Calculations on SrRh6Ge4 [P-6m2] with DFT (r2SCAN) yield a mean Bader charge (Sr) of 1.36 e, a mean Bader charge (Rh) of -0.41 e and a mean Bader charge (Ge) of 0.28 e.

Calculations on Na3Ag2IrO6 [C2/m] with DFT (r2SCAN) yield a mean Bader charge (Na) of 0.87 e, a mean Bader charge (Ag) of 0.78 e, a mean Bader charge (Ir) of 2.21 e and a mean Bader charge (O) of -1.07 e.

With r²SCAN+rVV10, we obtain for NdTe3 [Cmcm] a mean Bader charge (Nd) of 1.69 e and a mean Bader charge (Te) of -0.56 e.

Calculations on Ca3AgZn8 [R3m] with DFT (r2SCAN) yield a mean Bader charge (Ca) of 1.30 e, a mean Bader charge (Ag) of -0.41 e and a mean Bader charge (Zn) of -0.44 e.

Calculations on Na2CdSiO4 [I-4] with DFT (r2SCAN) yield a mean Bader charge (Na) of 0.88 e, a mean Bader charge (Cd) of 1.24 e, a mean Bader charge (Si) of 3.29 e and a mean Bader charge (O) of -1.57 e.

Calculations on LaNi2AsN [Cmcm] with DFT (r2SCAN) yield a mean Bader charge (La) of 1.73 e, a mean Bader charge (Ni) of 0.19 e, a mean Bader charge (As) of -0.59 e and a mean Bader charge (N) of -1.51 e.

Calculations on Ni6GaTe2 [I4mm] with DFT (r2SCAN) yield a mean Bader charge (Ni) of -0.05 e, a mean Bader charge (Ga) of 0.42 e and a mean Bader charge (Te) of -0.06 e.

With DFT (r2SCAN), we obtain for SrAl4 [I4/mmm] a mean Bader charge (Sr) of 1.34 e and a mean Bader charge (Al) of -0.33 e.

With DFT (r2SCAN), we obtain for ScGaSi [C2/m] a mean Bader charge (Sc) of 1.43 e, a mean Bader charge (Ga) of -0.45 e and a mean Bader charge (Si) of -0.98 e.

Calculations on Na4Bi3InS8 [R-3m] with DFT (r2SCAN) yield a mean Bader charge (Na) of 0.86 e, a mean Bader charge (Bi) of 1.38 e, a mean Bader charge (In) of 1.45 e and a mean Bader charge (S) of -1.13 e.

Calculations on Ba2PdIrO6 [C2/m] with DFT (r2SCAN) yield a mean Bader charge (Ba) of 1.64 e, a mean Bader charge (Pd) of 1.28 e, a mean Bader charge (Ir) of 1.70 e and a mean Bader charge (O) of -1.04 e.

With r²SCAN+rVV10, we obtain for C4H8Br2N4Zn [P2_1/c] a mean Bader charge (Zn) of 1.14 e, a mean Bader charge (C) of 0.55 e, a mean Bader charge (N) of -0.85 e, a mean Bader charge (H) of 0.17 e and a mean Bader charge (Br) of -0.64 e.

Calculations on Cs3Cd2F7 [I4/mmm] with DFT (r2SCAN) yield a mean Bader charge (Cs) of 0.91 e, a mean Bader charge (Cd) of 1.48 e and a mean Bader charge (F) of -0.81 e.

Calculations on Y8Si3Te3S [R-3m] with r²SCAN+rVV10 yield a mean Bader charge (Y) of 1.61 e, a mean Bader charge (Si) of -2.26 e, a mean Bader charge (Te) of -1.49 e and a mean Bader charge (S) of -1.58 e.

Calculations on Sc8Ge3Te4Se [R-3m] with DFT (r2SCAN) yield a mean Bader charge (Sc) of 1.60 e, a mean Bader charge (Ge) of -1.98 e, a mean Bader charge (Te) of -1.33 e and a mean Bader charge (Se) of -1.49 e.

Calculations on BaSrAu10 [Pmmm] with DFT (r2SCAN) yield a mean Bader charge (Ba) of 1.41 e, a mean Bader charge (Sr) of 1.52 e and a mean Bader charge (Au) of -0.29 e.